Calculated properties

| Formula | Symmetry | System | Method | Remark | Result | experimental value |
|---|---|---|---|---|---|---|
| vacancy-ordered double perovskite Rb2WCl6 | Fm-3m | -1% biaxial strain in the (111) plane | optB86b-vdW | - | density of states within about 0.2 eV of the Fermi energy 1.142 states/eV per atom | - |
| MnFe2CoPt2 | P2/m | - | GGA-PBE | doubtful | density of states within about 0.2 eV of the Fermi energy 0.897 states/eV per atom; largest on-site spin moment 3.471 Bohr magnetons | - |
| Ba2FeNbO6 | P4/mmm | - | GGA-PBE | - | density of states within about 0.2 eV of the Fermi energy 0.248 states/eV per atom; spin polarization ratio near the Fermi energy -49.65 %; largest on-site spin moment 3.537 Bohr magnetons | - |
| L10 TiGa | P4/mmm | - | SCAN | - | density of states within about 0.2 eV of the Fermi energy 0.590 states/eV per atom; mean Fermi speed 4.907 10⁵ m/s | - |
| MoIr | P-6m2 | - | GGA-PBEsol | - | density of states within about 0.2 eV of the Fermi energy 0.763 states/eV per atom; mean Fermi speed 5.861 10⁵ m/s; energy relative to the P-3m1 phase -317.4 meV atom⁻¹ | - |
| PdNiSi2 | P2_1/m | +1.5% biaxial strain in the (001) plane, other dimensions held | PW91 | - | density of states within about 0.2 eV of the Fermi energy 0.331 states/eV per atom; strain energy 6.432 meV atom⁻¹; direction-averaged in-plane stress σip (positive for tension) 4.910 GPa | - |
| Pd | Fm-3m | - | GGA-PBE | - | density of states within about 0.2 eV of the Fermi energy 2.248 states/eV per atom; mean Fermi speed 2.745 10⁵ m/s; Voigt–Reuss–Hill shear modulus 42.33 GPa; modulus of elasticity (Hill average) 117.2 GPa; elastic modulus C11 199.0 GPa; elastic modulus C12 153.2 GPa | shear modulus 43.6 GPa (fcc), Young's modulus 121 GPa, C11 221 GPa (fcc, single crystal), C12 173 GPa (fcc) |
| Ti2N | P4_2/mnm | on the lattice of Zr2N | revPBE+SOC | - | density of states within about 0.2 eV of the Fermi energy 0.656 states/eV per atom | - |
| MgAuGa | P-62m | -2% biaxial strain in the (11-20) plane | GGA-PBEsol | - | density of states within about 0.2 eV of the Fermi energy 0.271 states/eV per atom; strain energy 6.046 meV atom⁻¹; direction-averaged in-plane stress σip (positive for tension) -2.714 GPa | - |
| AlCu | R-3m | - | PBE+D3 | - | density of states within about 0.2 eV of the Fermi energy 0.300 states/eV per atom; mean Fermi speed 9.800 10⁵ m/s | - |
| Ti3Ag | Pm-3m | -1% biaxial strain in the (001) plane | r²SCAN | - | density of states within about 0.2 eV of the Fermi energy 1.657 states/eV per atom; mean Fermi speed 1.569 10⁵ m/s; largest on-site spin moment 0.000 Bohr magnetons | - |
| HfNb2N3 | P-3m1 | on the lattice of TiNb2N3 | GGA-PBE | - | density of states within about 0.2 eV of the Fermi energy 0.389 states/eV per atom | - |